formula & symmetry & case & functional & remark & result \\
\hline
ordered Hf$_{0.5}$Ti$_{0.5}$N & #187 & neutral B$_\text{i}$, calculated in a cell of 36 atoms & LDA & - & DOS near E$_F$ (about ±0.4 eV) 0.325 states/eV per atom \\
MoAs & #109 & P$_\text{As}$, 25% P doping, +0.5% biaxial strain in the (001) plane & r²SCAN & - & DOS near E$_F$ (about ±0.4 eV) 0.603 states/eV per atom \\
Pd$_6$ZnPb & #123 & Cd$_\text{Pb}$, 1 out of 4 & WC & - & DOS near E$_F$ (about ±0.4 eV) 0.848 states/eV per atom \\
Hf2Ta3Nb3C8 & Cm & O substituting for C (site 1 of 8), 12.5% O & r²SCAN & - & DOS near E$_F$ (about ±0.4 eV) 0.282 states/eV per atom \\
Ba3N & P63/mcm & La substituting for Ba, 1 in 18 & r²SCAN+D4 & - & DOS near E$_F$ (about ±0.4 eV) 0.828 states/eV per atom \\
TiVSi$_4$ & #13 & - & PBEsol & - & DOS near E$_F$ (about ±0.4 eV) 0.371 states/eV per atom \\
rock-salt ZrC & #225 & neutral Zr$_\text{i}$, calculated in a cell of 54 atoms & PBEsol & - & DOS near E$_F$ (about ±0.4 eV) 0.209 states/eV per atom \\
Fe$_2$CoZn & #123 & - & r²SCAN & - & DOS near E$_F$ (about ±0.4 eV) 0.458 states/eV per atom; near-E$_F$ spin polarization -51.86 %; maximum spin magnetic moment on a single atom 2.785 μB \\
Lu3ScS4 & Pm-3m & neutral S vacancy (next to 6 Lu), 32-atom cell & PBE & - & DOS near E$_F$ (about ±0.4 eV) 0.509 states/eV per atom \\
TiNbCuAl$_5$ & #123 & neutral Nb$_\text{Ti}$, calculated in a cell of 32 atoms & r²SCAN & - & DOS near E$_F$ (about ±0.4 eV) 0.615 states/eV per atom \\
rhombohedral Sb & #166 & Pb$_\text{Sb}$, 1 out of 32 & TPSS & doubtful & DOS near E$_F$ (about ±0.4 eV) 0.195 states/eV per atom \\
Zr2AlC MAX phase & P63/mmc & neutral Zr vacancy, 32-atom cell & LDA & - & DOS near E$_F$ (about ±0.4 eV) 0.538 states/eV per atom \\